With PBE+D3(BJ), we obtain for Ga2BAl3As6 in P31m (remark: doubtful: it includes the strain energy of another functional's geometry) an energy of mixing from GaAlAs2 and BAlAs2 in the P3m1 structure of -30.16 meV/atom.